{"formula": "rubidium cadmium tribromide", "sg": "Pnma", "xc": "r2SCAN+rVV10", "density [g cm⁻³]": 4.73, "decomposition energy (negative if stable) [meV per atom]": -24, "energy of cohesion [eV atom⁻¹]": 2.78, "lab value": "density = 4.68 g/cm³ (NH4CdCl3 type)"}
{"formula": "BO₆Sc₃", "sg": "Pnma", "xc": "r2SCANh", "computed minimum vertical gap between the valence and conduction bands [eV]": 5.99, "density [g cm⁻³]": 3.72, "decomposition energy (negative if stable) [meV per atom]": 33}
{"formula": "Al₄Mo₃₁Rh₅", "sg": "P4/nmm", "xc": "r²SCAN", "net magnetization [μB per atom]": 0.0}
{"formula": "Ca₂Te₄Zr", "sg": "Pbam", "xc": "r2SCAN+rVV10", "average volume per atom [Å³ per atom]": 32}
{"formula": "TaNi5Be2", "sg": "P4/nmm", "case": "(112) surface, no spin", "xc": "r²SCAN", "work function φ [eV]": 4.5}
{"formula": "Ge₁₀Hg", "sg": "P6/mmm", "xc": "r2SCAN+rVV10", "density [g cm⁻³]": 5.96, "decomposition energy (negative if stable) [meV per atom]": 55, "energy of cohesion [eV atom⁻¹]": 3.70}
{"formula": "KMnS₂", "sg": "C2/c", "xc": "HSE", "computed bandgap [eV]": 1.5}
{"formula": "C₃NTa₂W₂", "sg": "Cmm2", "xc": "r²SCAN", "density [g cm⁻³]": 15.04, "decomposition energy (negative if stable) [meV per atom]": 133, "energy of cohesion [eV atom⁻¹]": 7.90, "Fermi-level density of states [per eV per atom]": 0.41}
{"formula": "Cs3ZrNbAs4", "sg": "P212121", "xc": "r²SCAN", "net magnetization [μB per atom]": 0.0}
{"formula": "Pb2AcBr2F5", "sg": "C2/m", "xc": "r2SCAN+rVV10", "Wulff-averaged surface energy [J m-2]": 0.36, "Wulff area fraction of the main facet family [%]": 54, "degree of flatness of the equilibrium particle shape": 2.55, "equilibrium crystal shape (ECS) elongation": 1.06, "degree of sphericity of the equilibrium crystal habit": 0.79, "E_f of a 5 nm nanoparticle [eV atom⁻¹]": -2.878}
{"formula": "Al₂Ba₂PdS₁₂Si₃", "sg": "I4/mcm", "case": "substitutional P on the S site", "xc": "r²SCAN", "RT width of the acceptor PL band [eV]": 0.43, "defect Huang-Rhys factor S": 8.5}
{"formula": "stannic iodate", "sg": "P-1", "xc": "r2SCAN+rVV10", "net magnetization [μB per atom]": 0.0}
{"formula": "Mg2FeTi3N6", "sg": "C2/m", "xc": "r²SCAN", "maximum atomic magnetic moment μ_max [μ_B]": 3.56, "saturation magnetization [T]": 0.00, "absolute spin polarisation at the Fermi level [%]": 0.00, "energy advantage of parallel spin alignment over the best alternative arrangement [meV per magnetic atom]": -6}
{"formula": "I₁₂Mg₇Te(10-11) surface", "sg": "R-3", "xc": "r2SCAN+rVV10", "E_surf [J m-2]": 0.2}
{"formula": "BaIr₃O₆", "sg": "Cmcm", "xc": "r²SCAN", "ΔH_f [eV atom⁻¹]": -1.2}
{"formula": "Al₂MgP₄Si", "sg": "Pmn2₁", "xc": "derived from HSE06, and from the study of doping limits (r2SCAN, against HSE06's band edges)", "doping-limit window width [eV]": 1.12}
{"formula": "HfZr2C2Te", "sg": "P63/mmc", "xc": "r²SCAN", "average volume per atom [Å³ per atom]": 16}
{"formula": "Zn5Ga10Ge5As4P16", "sg": "I-4", "xc": "r²SCAN", "compression modulus [GPa]": 83}
{"formula": "Cd(HF)F₂·H₂O", "sg": "Cmc2₁", "xc": "HSE06+D3", "computed minimum vertical gap between the valence and conduction bands [eV]": 5.94, "computed band gap including spin-orbit coupling [eV]": 5.77, "density [g cm⁻³]": 3.59, "decomposition energy (negative if stable) [meV per atom]": 50}
{"formula": "Ni6Zn2C", "sg": "P4/mmm", "xc": "r²SCAN", "compression modulus [GPa]": 201}
{"formula": "InN₄NbZn₂", "sg": "I-42m", "case": "substitutional La on the Zn site", "xc": "a hydrogen-like model (on r2SCAN+rVV10's band mass)", "remark": "a hydrogen-like estimate", "E_C − E_D for La (HSE06) [eV]": 0.09, "HSE06 energy separation between the deepest defect level and the nearest band edge [eV]": 0.09}
{"formula": "B₄Co₃Fe", "sg": "Pm", "xc": "r²SCAN", "compression modulus [GPa]": 294}
{"formula": "AlGaGe₆Pt₈", "sg": "Pm", "xc": "r²SCAN", "compression modulus [GPa]": 164}
{"formula": "Ca₃HMn₄NaO₂₃Si₈", "sg": "P1", "xc": "r2SCAN+U", "net magnetization [μB per atom]": 0.0}